Simulation summary

Calculations on the reaction Be (adatom) + Ga (top layer) → Be (top layer) + Ga (adatom) (incorporation of an adatom) on clean GaAs(110) (1.35 nm² cell) with r2SCAN+rVV10 (remark: not checked against measurements) yield an incorporation energy (negative if favourable) of -1.12 eV.
With r2SCAN+rVV10, we obtain for the reaction N (adatom) + P (top layer) → N (top layer) + P (adatom) (incorporation of an adatom) on InP(110) surface without adsorbates (surface supercell of 1.47 nm²) (remark: not checked against measurements; includes a rearrangement of the surface) an incorporation energy (negative if favourable) of 0.32 eV.
Calculations on the reaction Ga (adatom) + As (top layer) → Ga (top layer) + As (adatom) (incorporation of an adatom) on clean Si(001)-(2×1) with a top layer of As (surface supercell of 2.36 nm²) with HSE06-D3(BJ)//r2SCAN+rVV10 (remark: not checked against measurements) yield an incorporation energy (negative if favourable) of 0.25 eV.